Relaxed structures from a DFT study of Mg on Ge's site in GeO2 (P3121)

They can include metastable forms and reference structures, such as a clean host or a free molecule. Learned potentials proposed many of the starting structures, and made any amorphous part.

A periodic cell (Ge41MgO84), relaxed in HSE06:
126
Lattice="-2.533 4.3873 -11.3955 12.6649 -4.3873 0 -10.1319 -8.7745 0" pbc="T T T"
Ge 1.388 -6.367 -11.386
Ge -1.217 -1.883 -11.35
O -9.234 -4.844 -10.84
O 0.761 -4.837 -10.847
O 3.351 -0.507 -10.835
O -1.875 -0.355 -10.809
O 7.413 0.503 -10.8
O -6.791 -0.647 -10.744
O -4.095 -5.675 -10.258
O -6.094 -3.434 -10.33
O 1.303 -7.503 -10.07
O 8.856 -1.64 -10.096
O -1.289 -3.051 -10.046
O 3.863 -3.147 -10.037
O 1.302 1.274 -10.048
O -4.177 1.373 -9.895
Ge 4.847 -4.457 -9.473
Ge -10.302 -4.396 -9.545
Ge -0.259 -4.352 -9.515
Ge 2.317 -0.028 -9.518
Ge -2.879 0.16 -9.478
Ge -5.2 -4.604 -9.433
Ge 7.687 -0.448 -9.355
O -1.242 -5.703 -9.005
O 1.293 -1.33 -8.994
O -3.879 -1.174 -8.966
O -1.182 3.09 -8.986
O 3.763 -5.705 -8.938
O -6.419 -5.632 -8.756
O 6.318 -1.303 -8.772
O -4.233 -3.87 -8.191
O -1.645 -8.349 -8.109
O 5.823 -4.001 -8.094
O -9.386 -3.931 -8.132
O 0.7 -3.901 -8.13
O 3.296 0.417 -8.144
O -1.868 0.581 -8.129
Ge -1.129 -6.753 -7.618
Ge 3.887 -6.793 -7.583
Ge 1.353 -2.377 -7.604
Ge -3.722 -2.305 -7.641
Ge -1.148 2.07 -7.589
Ge -6.259 -6.846 -7.52
Ge 6.414 -2.497 -7.477
O -4.589 -7.074 -7.073
O 0.506 -6.921 -7.07
O -7.118 -2.605 -7.106
O -2.078 -2.479 -7.105
O 8.071 -2.656 -6.959
O 2.974 -2.641 -7.03
O 0.459 1.769 -7.008
O 0.467 -10.433 -6.265
O -2.075 -6.178 -6.281
O -4.619 -1.75 -6.255
O 0.453 -1.676 -6.29
O 3.036 -6.168 -6.2
O -7.112 -6.273 -6.125
O 5.525 -1.866 -6.139
Ge -3.697 -6.443 -5.709
Ge 6.414 -6.394 -5.715
Ge 1.384 -6.331 -5.685
Ge 3.861 -2.027 -5.66
Ge -1.164 -1.949 -5.719
Ge -8.772 -6.404 -5.641
Ge 9.01 -1.979 -5.643
O -4.347 -4.915 -5.201
O 3.359 -0.431 -5.186
O -1.764 -9.23 -5.122
O 3.382 -9.204 -5.139
O 5.798 -4.872 -5.144
O 0.831 -4.789 -5.131
O -1.744 -0.436 -5.073
O 1.258 -7.48 -4.374
O -6.368 -3.143 -4.404
O -1.25 -3.098 -4.425
O -8.89 -7.51 -4.301
O -3.777 -7.513 -4.333
O 3.777 -3.119 -4.309
O 9.01 -3.004 -4.234
Ge -5.342 -4.432 -3.851
Ge 2.331 -8.728 -3.835
Ge 4.817 -4.403 -3.777
Ge -0.173 -4.299 -3.778
Ge 2.333 -0.014 -3.833
Ge -2.733 -8.776 -3.746
Ge 9.886 -4.421 -3.733
O 1.373 -10.129 -3.411
O 1.428 -1.423 -3.43
O -6.369 -5.717 -3.286
O -1.193 -5.64 -3.317
O 8.731 -5.618 -3.281
O 3.794 -5.698 -3.231
O 6.453 -1.334 -3.162
O -4.377 -3.95 -2.498
O -6.849 -8.322 -2.445
O -1.741 -8.253 -2.413
O 3.189 -8.274 -2.391
O 5.837 -3.959 -2.438
O 0.8 -3.864 -2.413
O 10.919 -3.954 -2.322
Ge 1.418 -11.092 -1.983
Ge -3.7 -2.427 -1.979
Ge -6.235 -6.785 -1.918
Ge -1.127 -6.691 -1.942
Ge 1.473 -2.314 -1.903
Ge 3.833 -6.746 -1.84
Ge 6.495 -2.469 -1.84
O -2.072 -2.479 -1.583
O -4.594 -7.019 -1.403
O 3.13 -2.651 -1.398
O 2.982 -11.408 -1.316
O 5.449 -7.063 -1.298
O 0.485 -6.917 -1.34
O 8.1 -2.857 -1.271
O 0.424 -10.355 -0.762
Mg -1.144 -1.087 -0.769
O 0.693 -1.431 -0.699
O 8.05 -6.24 -0.587
O -7.122 -6.137 -0.56
O -2.049 -6.083 -0.6
O 2.958 -6.054 -0.496
O 5.635 -1.831 -0.471
Ge -0.933 -11.151 -0.023
Ge -3.639 -6.491 -0.047
Ge 6.443 -6.446 -0.007
Ge 3.959 -2.018 -0.011

A periodic cell (Ge41MgO84, charge -1, net moment 1 μB), relaxed in HSE06:
126
Lattice="-2.533 4.3873 -11.3955 12.6649 -4.3873 0 -10.1319 -8.7745 0" pbc="T T T"
Ge -6.231 -1.964 -11.389
Ge 3.915 -2.057 -11.341
Ge -3.648 2.471 -11.339
O -4.382 -4.662 -10.982
O -1.759 -0.484 -10.857
O -6.858 -0.432 -10.86
O -9.351 -4.856 -10.848
O 0.788 -4.843 -10.836
O 3.279 -0.518 -10.847
O 8.441 -0.379 -10.771
O -4.059 -7.253 -10.082
O 1.281 1.281 -10.064
O 1.303 -7.482 -10.045
O 3.754 -3.18 -10.023
O -1.267 -3.115 -10.037
O -6.317 -2.993 -9.988
O -3.754 1.307 -10.045
Ge -10.352 -4.396 -9.497
Ge -0.223 -4.395 -9.489
Ge 4.824 -4.437 -9.462
Ge -5.292 -4.332 -9.538
Ge -2.746 0.008 -9.506
Ge 2.315 0.001 -9.499
Mg 6.993 0.004 -9.496
O 3.804 -5.777 -8.996
O -1.216 -5.708 -8.96
O -6.367 -5.572 -8.953
O -3.774 -1.285 -8.966
O -1.246 3.078 -8.971
O 6.06 -1.51 -8.921
O 1.278 -1.271 -8.925
O -1.695 -8.395 -8.211
O -4.275 -3.912 -8.175
O 3.292 0.52 -8.159
O -9.386 -3.958 -8.114
O 0.747 -3.9 -8.128
O -1.747 0.456 -8.149
O 5.758 -4.114 -8.034
Ge -1.113 -6.857 -7.653
Ge -6.217 -6.716 -7.652
Ge 3.91 -6.808 -7.597
Ge 6.343 -2.503 -7.599
Ge -3.696 -2.376 -7.611
Ge 1.364 -2.372 -7.58
Ge -1.179 2.004 -7.6
O -4.593 -6.977 -7.095
O 0.524 -7.015 -7.071
O 8.01 -2.724 -7.07
O -7.138 -2.694 -7.019
O -2.068 -2.599 -7.04
O 2.989 -2.632 -7.032
O 0.452 1.772 -7.043
O -2.027 -6.235 -6.29
O -7.118 -6.137 -6.268
O -4.607 -1.761 -6.259
O 10.545 -1.776 -6.27
O 3.028 -6.145 -6.244
O 0.462 -1.744 -6.225
O 5.553 -1.947 -6.119
Ge 8.9 -2.044 -5.752
Ge -8.745 -6.378 -5.714
Ge -3.669 -6.383 -5.746
Ge 1.393 -6.386 -5.705
Ge 6.434 -6.405 -5.695
Ge 3.897 -2.062 -5.655
Ge -1.171 -1.981 -5.681
O -1.832 -9.275 -5.206
O 3.309 -9.237 -5.152
O 0.779 -4.852 -5.16
O -4.232 -4.838 -5.171
O 5.813 -4.889 -5.128
O -1.77 -0.454 -5.111
O 3.31 -0.507 -5.136
O -8.82 -7.472 -4.358
O -3.798 -7.461 -4.384
O 8.848 -3.096 -4.359
O 1.305 -7.469 -4.341
O 3.731 -3.168 -4.313
O -6.261 -3.102 -4.329
O -1.246 -3.094 -4.341
Ge -2.796 -8.775 -3.844
Ge 2.311 -8.78 -3.797
Ge -5.215 -4.384 -3.801
Ge -0.21 -4.383 -3.805
Ge 4.824 -4.41 -3.778
Ge 9.881 -4.359 -3.773
Ge 2.314 -0.001 -3.803
O 1.282 -10.072 -3.272
O -6.248 -5.676 -3.266
O -1.238 -5.675 -3.272
O 6.251 -1.232 -3.276
O 3.832 -5.722 -3.218
O 8.873 -5.668 -3.229
O 1.272 -1.275 -3.243
O -1.782 -8.29 -2.51
O 5.83 -3.893 -2.455
O -6.835 -8.295 -2.447
O 3.302 -8.338 -2.431
O -4.221 -3.914 -2.445
O 0.775 -3.911 -2.449
O 10.843 -3.876 -2.404
Ge 1.31 -11.106 -1.862
Ge -6.218 -6.764 -1.906
Ge -1.182 -6.774 -1.918
Ge 3.923 -6.815 -1.866
Ge -3.67 -2.364 -1.867
Ge 1.384 -2.379 -1.897
Ge 6.429 -2.342 -1.94
O 8.09 -2.46 -1.491
O 0.448 -7.021 -1.36
O 3.026 -2.613 -1.378
O 2.948 -11.38 -1.331
O 5.552 -7.052 -1.322
O -4.601 -7.02 -1.329
O -2.03 -2.513 -1.317
O 0.409 -10.416 -0.557
O -7.153 -6.132 -0.582
O -2.082 -6.102 -0.586
O 2.996 -6.192 -0.529
O 8.064 -6.166 -0.519
O 0.527 -1.768 -0.516
O 5.547 -1.762 -0.549
Ge 3.892 -10.773 -0.003
Ge -1.254 -10.658 -0.018
Ge 1.355 -6.416 -0.001
Ge 3.917 -2.001 -0.009

A periodic cell (Ge41MgO84, charge -1, net moment 1 μB), relaxed in HSE06:
126
Lattice="-2.533 4.3873 -11.3955 12.6649 -4.3873 0 -10.1319 -8.7745 0" pbc="T T T"
Ge -6.23 -1.964 -11.389
Ge -1.171 -2.039 -11.388
Ge 3.92 -2.052 -11.339
O -4.364 -4.676 -10.969
O -9.347 -4.854 -10.851
O -1.759 -0.491 -10.852
O -6.851 -0.432 -10.855
O 0.775 -4.848 -10.827
O 3.285 -0.513 -10.847
O 8.407 -0.441 -10.836
O 1.29 -7.498 -10.061
O -4.057 -7.305 -10.123
O -3.748 1.289 -10.052
O 1.296 1.287 -10.057
O 3.761 -3.176 -10.022
O -1.259 -3.112 -10.022
O -6.314 -3.003 -9.997
Ge -10.352 -4.395 -9.501
Ge -0.23 -4.408 -9.468
Ge 4.828 -4.434 -9.459
Ge -5.286 -4.336 -9.537
Ge -2.734 -0.01 -9.492
Ge 2.328 0.005 -9.493
Mg 7.021 0.041 -9.382
O 3.804 -5.773 -8.998
O -6.355 -5.582 -8.954
O -3.777 -1.287 -8.953
O -1.238 3.067 -8.986
O -1.225 -5.704 -8.931
O 6.092 -1.53 -8.949
O 1.286 -1.262 -8.921
O -1.692 -8.391 -8.156
O -4.277 -3.914 -8.171
O 3.309 0.517 -8.154
O -9.39 -3.954 -8.118
O 0.764 -3.898 -8.128
O -1.745 0.459 -8.141
O 5.761 -4.115 -8.029
Ge -1.127 -6.886 -7.63
Ge 3.909 -6.804 -7.599
Ge -6.201 -6.717 -7.645
Ge 6.357 -2.503 -7.607
Ge -3.695 -2.383 -7.599
Ge 1.373 -2.371 -7.581
Ge -1.174 2.012 -7.6
O -4.572 -6.973 -7.1
O 0.535 -6.989 -7.071
O 8.021 -2.727 -7.068
O -7.135 -2.69 -7.032
O -2.064 -2.594 -7.036
O 2.999 -2.624 -7.034
O 0.459 1.78 -7.048
O -2.005 -6.178 -6.264
O -7.109 -6.137 -6.266
O 10.556 -1.768 -6.269
O 3.043 -6.144 -6.236
O -4.607 -1.768 -6.248
O 0.47 -1.741 -6.226
O 5.564 -1.934 -6.133
Ge -3.644 -6.372 -5.75
Ge 8.907 -2.026 -5.757
Ge -8.738 -6.376 -5.716
Ge 1.4 -6.378 -5.707
Ge 6.428 -6.406 -5.699
Ge 3.911 -2.053 -5.661
Ge -1.161 -1.982 -5.678
O -1.814 -9.268 -5.182
O 3.319 -9.235 -5.151
O -4.257 -4.839 -5.184
O 5.815 -4.888 -5.13
O 0.808 -4.839 -5.147
O -1.756 -0.454 -5.106
O 3.327 -0.498 -5.14
O -8.817 -7.476 -4.365
O -3.793 -7.45 -4.387
O 8.857 -3.091 -4.369
O 1.315 -7.46 -4.338
O 3.744 -3.156 -4.315
O -6.284 -3.105 -4.334
O -1.237 -3.093 -4.338
Ge -2.797 -8.765 -3.839
Ge 2.319 -8.773 -3.801
Ge -5.243 -4.396 -3.819
Ge -0.203 -4.386 -3.807
Ge 4.829 -4.405 -3.779
Ge 9.882 -4.354 -3.781
Ge 2.327 0.003 -3.81
O 1.288 -10.069 -3.279
O -6.272 -5.685 -3.27
O -1.229 -5.673 -3.264
O 1.291 -1.281 -3.255
O 6.242 -1.221 -3.278
O 3.834 -5.711 -3.212
O 8.869 -5.666 -3.246
O -1.793 -8.284 -2.495
O -4.25 -3.925 -2.461
O 5.838 -3.888 -2.458
O -6.837 -8.298 -2.441
O 3.308 -8.334 -2.432
O 0.776 -3.914 -2.442
O 10.836 -3.877 -2.4
Ge 1.314 -11.103 -1.873
Ge -6.225 -6.763 -1.902
Ge -1.178 -6.773 -1.911
Ge 3.926 -6.81 -1.866
Ge -3.702 -2.375 -1.897
Ge 1.411 -2.387 -1.916
Ge 6.433 -2.334 -1.948
O 8.097 -2.444 -1.511
O 3.042 -2.617 -1.371
O -2.051 -2.548 -1.359
O 2.95 -11.382 -1.337
O -4.604 -7.009 -1.332
O 0.45 -7.028 -1.349
O 5.556 -7.045 -1.321
O 0.418 -10.43 -0.556
O -7.157 -6.13 -0.578
O -2.08 -6.096 -0.581
O 2.999 -6.19 -0.527
O 8.068 -6.171 -0.532
O 0.522 -1.778 -0.543
O 5.559 -1.758 -0.549
Ge 3.886 -10.77 -0.003
Ge -1.248 -10.67 -0.027
Ge -1.107 -2.017 -0.003
Ge 3.932 -1.998 -0.003

A periodic cell (Ge41MgO84, charge -2), relaxed in HSE06:
126
Lattice="-2.533 4.3873 -11.3955 12.6649 -4.3873 0 -10.1319 -8.7745 0" pbc="T T T"
Ge -3.697 -6.371 -11.354
Ge -1.174 -1.958 -11.349
O -4.334 -4.811 -10.883
O -6.875 -0.477 -10.875
O 3.335 -0.462 -10.884
O 8.336 -0.174 -10.89
O -9.271 -4.864 -10.839
O 0.787 -4.888 -10.833
O -1.785 -0.455 -10.79
O 3.822 -3.073 -10.07
O 1.301 1.279 -10.084
O 1.312 -7.514 -10.041
O -6.327 -3.075 -10.03
O -1.224 -3.103 -10.031
O -3.854 -7.347 -9.929
O -3.835 1.347 -9.886
Ge -10.337 -4.441 -9.529
Ge -5.297 -4.375 -9.501
Ge -0.205 -4.394 -9.49
Ge 4.846 -4.357 -9.506
Ge 2.337 0 -9.538
Ge -2.843 0.072 -9.468
Ge 7.384 0.09 -9.541
O -3.754 -1.352 -8.955
O 1.323 -1.301 -8.988
O 6.329 -1.203 -8.965
O -6.334 -5.656 -8.945
O -1.236 -5.672 -8.93
O 3.804 -5.633 -8.94
O -1.213 3.063 -8.934
O -9.361 -3.914 -8.171
O 5.849 -3.876 -8.171
O 3.299 0.48 -8.163
O -1.871 -8.265 -8.056
O -4.306 -3.947 -8.132
O 0.795 -3.914 -8.143
O -1.747 0.404 -8.104
Ge 6.49 -2.332 -7.669
Ge -6.227 -6.763 -7.606
Ge -1.186 -6.763 -7.568
Ge 3.894 -6.768 -7.621
Ge -3.678 -2.409 -7.598
Ge 1.392 -2.369 -7.616
Ge -1.164 1.949 -7.597
O -7.131 -2.602 -7.087
O 3.022 -2.609 -7.065
O -4.61 -7.009 -7.026
O 0.452 -7.001 -7.028
O -2.058 -2.674 -7.025
O 8.082 -2.62 -7.039
O 0.477 1.741 -7.041
O -7.137 -6.142 -6.254
O 5.584 -1.754 -6.281
O 0.472 -1.72 -6.289
O 3.002 -6.173 -6.245
O -2.072 -6.089 -6.221
O -4.594 -1.8 -6.238
O 10.621 -1.77 -6.24
Ge -8.76 -6.406 -5.691
Ge -3.7 -6.37 -5.688
Ge 1.369 -6.384 -5.682
Ge 6.432 -6.404 -5.712
Ge -1.145 -1.997 -5.704
Ge 3.959 -1.982 -5.734
Ge 8.987 -2.001 -5.695
O 5.835 -4.871 -5.159
O -1.774 -0.475 -5.153
O 3.369 -0.438 -5.193
O 3.298 -9.265 -5.126
O -1.725 -9.232 -5.133
O -4.335 -4.85 -5.145
O 0.788 -4.85 -5.132
O -6.39 -3.135 -4.387
O -1.2 -3.091 -4.361
O 3.866 -3.077 -4.383
O -8.82 -7.51 -4.348
O -3.763 -7.474 -4.339
O 1.285 -7.491 -4.338
O 8.88 -3.098 -4.348
Ge -2.727 -8.759 -3.792
Ge 2.3 -8.787 -3.778
Ge -5.336 -4.384 -3.792
Ge 4.863 -4.371 -3.801
Ge 9.876 -4.42 -3.797
Ge 2.346 -0.038 -3.832
Ge -0.168 -4.342 -3.748
O 1.394 -1.393 -3.361
O -6.344 -5.709 -3.273
O 8.823 -5.695 -3.291
O 1.277 -10.073 -3.23
O -1.203 -5.652 -3.24
O 3.819 -5.645 -3.243
O 6.384 -1.278 -3.241
O -6.814 -8.332 -2.463
O 5.884 -3.91 -2.468
O 10.875 -3.914 -2.463
O -1.742 -8.273 -2.444
O 3.288 -8.278 -2.437
O -4.393 -3.915 -2.432
O 0.883 -3.921 -2.444
Ge 1.33 -11.177 -1.867
Ge -6.232 -6.791 -1.912
Ge -1.142 -6.738 -1.884
Ge 3.888 -6.741 -1.887
Ge -3.589 -2.423 -1.927
Ge 1.465 -2.356 -1.872
Ge 6.481 -2.382 -1.891
O -1.991 -2.66 -1.513
O 3.175 -2.637 -1.478
O 2.982 -11.386 -1.365
O -4.6 -7.022 -1.36
O 5.519 -7.002 -1.361
O 0.477 -6.996 -1.316
O 8.111 -2.62 -1.345
O -7.141 -6.182 -0.559
O 8.097 -6.158 -0.601
O -4.527 -10.545 -0.519
O 0.448 -10.459 -0.548
O -2.073 -6.149 -0.539
O 2.994 -6.125 -0.528
O 0.755 -1.659 -0.528
Ge 3.938 -2.016 -0.051
Ge 3.893 -10.817 -0.001
Ge -3.703 -6.386 -0.004
Ge 6.489 -6.383 -0.047
Mg -1.078 -1.876 -0.009

A periodic cell (Ge41MgO84), relaxed in DD-r2SCAN (33.9% exact exchange):
126
Lattice="-2.4979 4.3265 -11.2657 12.4895 -4.3265 0 -9.9916 -8.653 0" pbc="T T T"
Ge 1.389 -6.262 -11.263
Ge -1.179 -1.844 -11.235
O -9.09 -4.757 -10.717
O 0.76 -4.751 -10.729
O 3.313 -0.489 -10.719
O -1.841 -0.339 -10.697
O 7.35 0.484 -10.69
O -6.696 -0.638 -10.628
O -5.983 -3.381 -10.205
O -4.057 -5.636 -10.148
O 1.271 -7.394 -9.967
O 8.722 -1.647 -9.976
O 3.807 -3.1 -9.926
O -1.279 -3 -9.944
O 1.282 1.264 -9.936
O -4.142 1.323 -9.779
Ge 4.77 -4.406 -9.37
Ge -10.174 -4.34 -9.445
Ge -0.269 -4.293 -9.415
Ge 2.275 -0.036 -9.417
Ge -2.854 0.135 -9.382
Ge -5.135 -4.568 -9.322
Ge 7.58 -0.463 -9.252
O -1.233 -5.643 -8.925
O 1.268 -1.337 -8.912
O -3.827 -1.201 -8.885
O -1.168 3.02 -8.905
O 3.707 -5.654 -8.849
O -6.35 -5.585 -8.66
O 6.214 -1.299 -8.684
O -4.175 -3.857 -8.082
O -1.623 -8.249 -8.015
O 5.727 -3.962 -7.994
O -9.283 -3.893 -8.029
O 0.67 -3.863 -8.031
O 3.232 0.383 -8.039
O -1.864 0.552 -8.036
Ge -3.661 -2.303 -7.559
Ge -1.106 -6.668 -7.541
Ge 3.836 -6.717 -7.494
Ge 1.339 -2.358 -7.523
Ge -1.129 2.02 -7.515
Ge -6.176 -6.776 -7.427
Ge 6.319 -2.472 -7.393
O -4.517 -6.978 -6.998
O 0.515 -6.806 -6.999
O -7.009 -2.582 -7.025
O 2.946 -2.61 -6.959
O -2.029 -2.447 -7.032
O 7.967 -2.606 -6.896
O 0.465 1.737 -6.936
O 0.475 -10.287 -6.201
O -2.035 -6.083 -6.216
O -4.538 -1.726 -6.189
O 0.467 -1.641 -6.22
O 3.01 -6.063 -6.129
O 5.454 -1.829 -6.064
O -7.004 -6.191 -6.041
Ge 6.334 -6.292 -5.653
Ge -1.139 -1.894 -5.66
Ge -8.653 -6.3 -5.578
Ge -3.641 -6.334 -5.65
Ge 1.37 -6.203 -5.625
Ge 3.804 -1.983 -5.597
Ge 8.889 -1.933 -5.588
O -4.297 -4.825 -5.151
O -1.75 -9.08 -5.077
O 3.324 -9.051 -5.102
O 5.713 -4.784 -5.1
O 0.816 -4.679 -5.077
O 3.282 -0.41 -5.132
O -1.727 -0.397 -5.032
O -1.241 -3.017 -4.365
O -3.733 -7.386 -4.281
O 1.234 -7.335 -4.323
O -6.278 -3.071 -4.337
O 3.714 -3.057 -4.254
O -8.789 -7.381 -4.24
O 8.866 -2.948 -4.191
Ge 2.286 -8.585 -3.806
Ge -5.273 -4.361 -3.802
Ge 2.272 -0.006 -3.783
Ge -2.708 -8.648 -3.708
Ge 4.739 -4.338 -3.74
Ge 9.745 -4.343 -3.693
Ge -0.184 -4.216 -3.73
O 1.337 -9.975 -3.395
O 1.375 -1.4 -3.378
O -1.181 -5.56 -3.295
O -6.281 -5.642 -3.245
O 3.737 -5.632 -3.207
O 8.631 -5.554 -3.237
O 6.359 -1.324 -3.132
O -4.298 -3.908 -2.465
O -6.761 -8.217 -2.414
O 3.149 -8.172 -2.371
O -1.712 -8.147 -2.391
O 5.754 -3.919 -2.409
O 0.78 -3.813 -2.368
O 10.774 -3.886 -2.302
Ge 1.423 -10.924 -1.981
Ge -6.128 -6.704 -1.894
Ge -1.088 -6.603 -1.935
Ge -3.609 -2.409 -1.948
Ge 1.452 -2.282 -1.865
Ge 3.802 -6.665 -1.827
Ge 6.425 -2.45 -1.824
O -1.991 -2.448 -1.565
O -4.498 -6.932 -1.397
O 0.515 -6.81 -1.355
O 3.102 -2.603 -1.388
O 2.98 -11.219 -1.334
O 5.41 -6.961 -1.304
O 8.025 -2.823 -1.283
O 0.457 -10.203 -0.748
O 0.71 -1.384 -0.664
Mg -1.118 -1.038 -0.737
O 7.98 -6.161 -0.566
O -1.985 -6.001 -0.594
O -6.987 -6.055 -0.539
O 2.952 -5.973 -0.489
O 5.587 -1.812 -0.462
Ge -0.887 -11.005 -0.035
Ge -3.562 -6.399 -0.05
Ge 6.378 -6.349 -0.012
Ge 3.923 -1.975 -0.013

A periodic cell (Ge41MgO84, charge -1, net moment 1 μB), relaxed in DD-r2SCAN (33.9% exact exchange):
126
Lattice="-2.4979 4.3265 -11.2657 12.4895 -4.3265 0 -9.9916 -8.653 0" pbc="T T T"
Ge -1.145 -2.003 -11.25
Ge -6.138 -1.92 -11.259
Ge 3.879 -2.005 -11.209
O -4.309 -4.597 -10.849
O 8.269 -0.427 -10.775
O -9.225 -4.768 -10.735
O 0.744 -4.77 -10.708
O -1.743 -0.471 -10.731
O 3.235 -0.486 -10.729
O -6.765 -0.406 -10.734
O -4.01 -7.185 -9.988
O 1.251 -7.388 -9.946
O -1.253 -3.058 -9.892
O 3.695 -3.114 -9.904
O -6.238 -2.949 -9.881
O -3.705 1.285 -9.936
O 1.269 1.286 -9.933
Ge 4.742 -4.367 -9.351
Ge -10.226 -4.334 -9.393
Ge -5.229 -4.278 -9.429
Ge -2.713 -0.012 -9.38
Ge 2.282 0.006 -9.383
Ge -0.249 -4.357 -9.35
Mg 6.916 0.055 -9.235
O 3.737 -5.702 -8.901
O -6.282 -5.517 -8.858
O 6.013 -1.539 -8.885
O -3.739 -1.284 -8.855
O -1.229 3.005 -8.895
O -1.221 -5.652 -8.824
O 1.259 -1.261 -8.826
O -4.226 -3.878 -8.074
O 3.257 0.495 -8.052
O -1.684 -8.304 -8.001
O -9.271 -3.912 -8.02
O 0.748 -3.864 -8.027
O -1.733 0.439 -8.038
O 5.674 -4.07 -7.932
Ge -6.104 -6.635 -7.558
Ge -1.111 -6.814 -7.522
Ge 3.861 -6.72 -7.514
Ge 6.287 -2.478 -7.534
Ge -3.636 -2.367 -7.511
Ge 1.364 -2.353 -7.495
Ge -1.149 1.973 -7.513
O -4.488 -6.877 -7.023
O 0.547 -6.886 -6.994
O -7.016 -2.652 -6.966
O 7.934 -2.688 -7.002
O -2.016 -2.559 -6.964
O 2.981 -2.588 -6.963
O 0.472 1.756 -6.976
O -1.955 -6.07 -6.17
O 3.023 -6.056 -6.156
O -6.991 -6.048 -6.187
O -4.525 -1.748 -6.169
O 10.43 -1.736 -6.19
O 5.512 -1.884 -6.08
O 0.485 -1.717 -6.149
Ge -8.607 -6.273 -5.651
Ge -3.583 -6.268 -5.682
Ge 8.79 -1.971 -5.698
Ge 1.391 -6.271 -5.641
Ge 6.343 -6.304 -5.638
Ge 3.876 -2.005 -5.605
Ge -1.135 -1.941 -5.615
O -1.79 -9.117 -5.115
O 3.263 -9.091 -5.098
O -4.22 -4.756 -5.136
O 5.728 -4.803 -5.079
O 0.796 -4.749 -5.091
O 3.281 -0.469 -5.092
O -1.738 -0.43 -5.058
O -8.704 -7.359 -4.31
O -3.752 -7.329 -4.326
O 1.29 -7.335 -4.278
O -6.222 -3.05 -4.283
O 3.699 -3.085 -4.263
O -1.229 -3.035 -4.282
O 8.719 -3.031 -4.325
Ge -2.776 -8.64 -3.788
Ge 2.27 -8.648 -3.756
Ge -5.205 -4.343 -3.783
Ge -0.216 -4.326 -3.764
Ge 2.284 0.002 -3.771
Ge 4.751 -4.343 -3.735
Ge 9.724 -4.292 -3.747
O 1.255 -9.938 -3.245
O -6.212 -5.629 -3.242
O -1.22 -5.611 -3.23
O 3.769 -5.639 -3.178
O 8.733 -5.606 -3.23
O 1.27 -1.284 -3.232
O 6.149 -1.223 -3.242
O -6.752 -8.204 -2.404
O -1.786 -8.183 -2.447
O 3.256 -8.232 -2.397
O -4.22 -3.893 -2.433
O 0.757 -3.877 -2.406
O 5.754 -3.852 -2.42
O 10.667 -3.839 -2.37
Ge 1.299 -10.964 -1.855
Ge -6.136 -6.685 -1.879
Ge -1.154 -6.691 -1.882
Ge -3.657 -2.362 -1.893
Ge 1.407 -2.37 -1.901
Ge 6.357 -2.318 -1.92
Ge 3.881 -6.726 -1.842
O 8.007 -2.422 -1.49
O 3.021 -2.582 -1.359
O -2.018 -2.542 -1.371
O 2.923 -11.228 -1.333
O -4.524 -6.906 -1.325
O 0.46 -6.936 -1.333
O 5.5 -6.942 -1.313
O -7.045 -6.047 -0.562
O -2.033 -6.002 -0.564
O -4.486 -10.385 -0.532
O 0.433 -10.294 -0.536
O 2.975 -6.106 -0.51
O 7.977 -6.08 -0.532
O 0.525 -1.755 -0.543
Ge 3.833 -10.609 -0.004
Ge -1.22 -10.512 -0.019
Ge -1.089 -2.014 -0.032
Ge 3.89 -1.954 0.001
